{"formula": "single manganese adatom at an A-type step, with its square microfacet, on Pt(111)", "xc": "transition-state theory on r²SCAN+rVV10 with PBEsol's prefactor", "remark": "this method missed its lab check on barriers; the slab's magnetism may be an artefact", "adatom jump rate per path on the terrace at 25 °C [s⁻¹]": 4.5e+09, "adatom jump rate per path on the terrace at 100 °C [s⁻¹]": 1.6e+10, "adatom jump rate per path on the terrace at 250 °C [s⁻¹]": 6.8e+10}
{"formula": "rutile GeO2", "sg": "P42/mnm", "case": "As on Ge's site, charge 0, spin 1/2, about D2h symmetry, nucleus: As with 6 O at 1.93 to 1.96 Å, part of the defect and with the most spin", "xc": "r²SCAN on HSE06 geometries", "remark": "this charge is never the stable one; the sign means little, as η is near 1", "⁷⁵As nuclear quadrupole coupling constant [MHz]": -23.2}
{"formula": "the gas-phase insertion MoCl5 + SiHCl → Mo(SiHCl2)Cl4", "xc": "ωB97M-V//ωB97X-D3(BJ)", "remark": "this method missed its lab check on transition metals' reaction enthalpies; an atom bridges the metal and another atom in the product", "enthalpy of reaction at 298 K [kJ mol⁻¹]": -254.6, "Gibbs free energy change for the reaction at 100 °C and 1 bar [kJ mol⁻¹]": -190.0, "Gibbs free energy change for the reaction at 200 °C and 1 bar [kJ mol⁻¹]": -172.2, "Gibbs free energy change for the reaction at 300 °C and 1 bar [kJ mol⁻¹]": -154.6, "Gibbs free energy change for the reaction at 400 °C and 1 bar [kJ mol⁻¹]": -137.0}
{"formula": "reaction of HF with YF2(H2O)–OY(OH)2(H2O) (model compound for Y2O3) that cleaves the Y–O linkage in aqueous solution", "case": "pathway with the entering group first bound to the metal, at 1 M etchant with 3 more explicit waters", "xc": "LC-ωPBE-D3(BJ)/SMD//B3LYP-D4", "remark": "this method missed its lab check; the metal has fewer neighbors than in many solids, so may react far more easily than its film; the metal may hold too few waters; ωB97M-V's barriers on metals are below measured ones; forms with a further bridge, which can be much lower, were left out", "effective activation Gibbs energy at 25 °C (maximum rise above the lowest preceding minimum, reactants included) [kJ mol⁻¹]": 28.5, "log10 of the reaction rate per bond in 1/s from the Eyring equation at 25 °C with 1 M etchant": 7.8}